Simulation summary

α-TeO$_{2}$ (P4$_{1}$2$_{1}$2), biaxially strained by +1% in the (001) plane by HSE06 → effective mass of electrons 0.92 m_e
Ba$_{2}$AlNbO$_{6}$ (Fm$\bar{3}$m) by MGGAC (remark: doubtful) → effective mass of electrons 1.08 m_e
C$_{14}$H$_{14}$Cl$_{2}$N$_{2}$OZn (P$\bar{1}$), pressure: 1 GPa by rVV10 (remark: doubtful: the cell isn't fully relaxed) → effective mass of electrons 5.92 m_e
Mg3Cd2ZnSe6 (P3m1) by SG4 → effective mass of electrons 0.13 m_e
Cs$_{2}$NaCrI$_{6}$ (P$\bar{3}$m1) by LDA (remark: doubtful) → effective mass of electrons 1.09 m_e
GaBr$_{2}$ (C2/m), pressure: 6 GPa by LDA (VWN) → effective mass of electrons 0.28 m_e
chalcopyrite CuGaTe$_{2}$ by LDA → effective mass of electrons 0.04 m_e
Ac$_{2}$SeTeH$_{2}$ (P$\bar{3}$m1) by M06-SX → effective mass of electrons 0.29 m_e
InTaO$_{4}$ (Cmcm) by optB88-vdW → effective mass of electrons 0.61 m_e
C$_{18}$H$_{10}$Br$_{2}$N$_{2}$ (P2$_{1}$/c) by r2SCAN+D3(BJ) (remark: doubtful) → effective mass of electrons 3.85 m_e
KLiSn$_{4}$Cl$_{10}$ (I422), pressure: 3 GPa by revTPSS → effective mass of electrons 0.55 m_e
Cd$_{3}$Zn$_{2}$STe$_{4}$ (Cm) by LDA → effective mass of electrons 0.06 m_e
ZnAt$_{2}$ (I$\bar{4}$2d) by r2SCAN → effective mass of electrons 0.22 m_e
GaAlS$_{3}$ (Cmc2$_{1}$) by r2SCAN+D3(BJ) → effective mass of electrons 0.46 m_e
Ag2SiSe3 (Cmc21) by WC → effective mass of electrons 0.10 m_e
RaCaScNbO6 (F-43m) by r2SCAN (remark: doubtful) → effective mass of electrons 0.67 m_e
orthorhombic Mg2Zn3SeSTe3 (C222_1) by TASK → effective mass of electrons 0.24 m_e
In$_{2}$Al$_{3}$P$_{5}$ (R3m) by r2SCAN → effective mass of electrons 0.36 m_e
Ca$_{3}$PClBr$_{2}$ (P4/mmm) by SCAN → effective mass of electrons 0.42 m_e
BaSrAgSb (F$\bar{4}$3m) by r2SCAN+rVV10 → effective mass of electrons 0.16 m_e
Sc$_{2}$Y$_{2}$GaN$_{5}$ (R$\bar{3}$m) by r2SCAN → effective mass of electrons 0.31 m_e
La$_{2}$Zr$_{2}$O$_{7}$ (Fd$\bar{3}$m), under biaxial strain of +2.4% in the (111) plane, other dimensions fixed by PBEsol → effective mass of electrons 0.97 m_e
KHgTe (C2/m) by LDA → effective mass of electrons 0.16 m_e
Cs$_{2}$LiFeCl$_{6}$ (Fm$\bar{3}$m) by TPSS (remark: not the ground state; doubtful) → effective mass of electrons 3.55 m_e
Sr$_{3}$Al$_{3}$Si$_{2}$SbO$_{14}$ (P321) by HSE06 → effective mass of electrons 0.47 m_e
InSH (Pm), uniaxial [001] strain of +1% by r2SCAN+D3(BJ) → effective mass of electrons 0.33 m_e
Bi$_{3}$SbS$_{2}$Te$_{4}$ (R3m) by rev-vdW-DF2 → effective mass of electrons 0.13 m_e
Ga$_{4}$Al$_{2}$AsSb$_{5}$ (C2), biaxially strained by -0.5% in the (001) plane by HSE06 (remark: doubtful) → effective mass of electrons 0.07 m_e
C$_{14}$H$_{12}$N$_{2}$S$_{4}$ (P$\bar{1}$) by LDA (remark: doubtful) → effective mass of electrons 2.40 m_e
NaSbF6 (Fm-3m) by LDA → effective mass of electrons 0.83 m_e
Zn2SiO4 (I-42d), -2% uniaxial strain along [001] by LDA → effective mass of electrons 0.34 m_e
C16H4F10N4 (P-1), at 4 GPa by rev-vdW-DF2 → effective mass of electrons 2.22 m_e